compound	space group	functional	formation energy [eV per atom]
Fe8Pt	I4/mmm	DFT-r2SCAN	-0.11
Cd3SeTe2	Cc	DFT-PBEsol	-0.44